DFT results

orthorhombic MnNiSi by r²SCAN -> theoretical E_g 0.0 eV
CdBeSe2 (space group Pna21) by HSE -> theoretical E_g^dir 2.82 eV